At the HSEsol level, Sr2Cu2BiSb (space group C2/m) shows an energy of mixing ΔE_mix (reference states: SrCuBi and SrCuSb, both in space group P63/mmc) of 1.058 meV atom⁻¹.

At the hybrid DFT (HSE06) level, Sr4Cu4BiSb3 (space group Imm2) shows an energy of mixing ΔE_mix (reference states: SrCuBi and SrCuSb, both in space group P63/mmc) of 1.529 meV atom⁻¹.